With PBEsol+D3(BJ), we obtain for the (100) surface of Ga2BN2P in Imm2 (4.8 Å film) a valence band maximum below the vacuum level of 5.16 eV. Calculations on the Au1 C2 Na1(110) surface in No. 123 (13.1 Å thick) with HSE06 yield a valence band maximum below the vacuum level of 6.14 eV. With r2SCAN, we obtain for the Bi2 Cs3 Rb3(11-20) surface in No. 156 (6.4 Å thick) a valence band maximum below the vacuum level of 1.82 eV. With HSE06, we obtain for the (110) surface of KNaPdSe2 in Cmc21 (10.7 Å film) a valence band maximum below the vacuum level of 3.86 eV.